free-standing (-111) slab of monoclinic (P21/c) Hf0.5Zr0.5O2 with 6 cation layers, alternating Hf and Zr layers, bare, 2 Lu and 1 V_O per 44 Å² cell with Lu substituted for Hf, dopants in the outermost cation layer
functional: one-shot HSE06 on r2SCAN+rVV10 orbitals and geometries
remark: not checked against measurements
energy of solution of Lu from cubic bixbyite Lu2O3, releasing monoclinic HfO2: -0.144 eV per Lu